{"compound": "a free-standing (011) film of 12 cation layers cut from polar orthorhombic (Pca21) Hf0.5Zr0.5O2", "system": "polar axis c, Hf and Zr in alternate planes, with 1 × (OH⁻ added on the positive face and H⁺ added on the negative face) per 37 Å² cell", "method": "r2SCAN+rVV10", "remark": "not checked against measurements", "surface stress along the cell's 5.25 Å edge (positive if tensile) [N/m]": -0.02, "surface stress perpendicular to the cell's 5.25 Å edge (positive if tensile) [N/m]": 3.79, "magnitude of the shear surface stress along the cell's 5.25 Å edge [N/m]": 0.04}
{"compound": "free-standing (110) slab of monoclinic (P21/c) HfO2 with 8 cation layers", "system": "with 5 H2O taken up on each face per 38 Å² cell", "method": "r2SCAN+rVV10", "remark": "not checked against measurements", "surface stress along the cell's 5.25 Å edge (positive if tensile) [N/m]": -0.19, "surface stress perpendicular to the cell's 5.25 Å edge (positive if tensile) [N/m]": -0.84, "magnitude of the shear surface stress along the cell's 5.25 Å edge [N/m]": 0.14}